Simulation summary

Task: estimate the PBEsol result for the point defect Sr_Rb in vacancy-ordered double perovskite Rb2SnCl6 (sublattice concentration 1/8).
Answer: energy of substitution -1.03 eV

Q: What does RS-DDH give for Sb substituting for O in AgNCO in P21/m (1 in 8)?
A: The calculated electronic gap between occupied and empty levels is 1.900 eV and the M_tot per cell is 1 μ_B.

Task: estimate the RPA@r²SCAN result for TiV5S6 in P-31m.
Answer: formation energy from the elements -1.17 eV per atom

Task: estimate the HSE06 result for a V8Ni(100) slab in I4/mmm (8.7-Å-thick slab).
Answer: calculated E_gap 0.00 eV

Task: estimate the PET-OMat-S (machine-learned potential) result for Ta2NbGaN in Cmc2_1.
Answer: volume per atom 14.7 Å^3/atom

Q: What does PBEsol give for a D019 MoCo3(0001) slab (8.1-Å-thick slab)?
A: The γ_surf is 3.02 J/m2.

Task: estimate the PET-OMAD-S (machine-learned potential) result for a MgCN2(11-20) slab in P6_3/mmc (8.1-Å-thick slab).
Answer: γ_surf 0.78 J/m2

Task: estimate the r2SCAN result for a MoFeRhNi(100) slab in I-4m2 (7.3-Å-thick slab) (remark: doubtful).
Answer: workfunction 4.56 eV

Task: estimate the HSE06 result for the point defect Mg_Bi in GeBi2Te4 in R-3m (sublattice concentration 1/8) (remark: doubtful: it includes the strain energy of another functional's geometry).
Answer: energy of substitution -0.77 eV

Task: estimate the PET-OMat-S (machine-learned potential) result for Pt4Se3S in P-1.
Answer: volume per atom 19.6 Å^3/atom

Task: estimate the r2SCAN result for Ta3In in Pm-3n.
Answer: unit-cell edge length a 5.298 Å

Task: estimate the HISS result for the (100) surface of In5GaP6 in C2 (12.3 Å film).
Answer: valence band maximum below the vacuum level 5.85 eV